First-principles data

[r²SCAN] amorphous ternary oxide containing indium and gallium in a mole ratio of 2 to 1, 48 In atoms, quenched structure 4, no defects (remark: not checked against measurements; a learned potential made the glass): In 1s XPS binding energy shift from the all-In average (initial-state approximation, mean of the 17 sites coordinated to 5 O) = -0.01 eV, In 1s XPS binding energy shift from the all-In average (initial-state approximation, mean of the 27 sites coordinated to 6 O) = -0.02 eV, In 1s XPS binding energy shift from the all-In average (initial-state approximation, mean of the 4 sites coordinated to 7 O) = 0.15 eV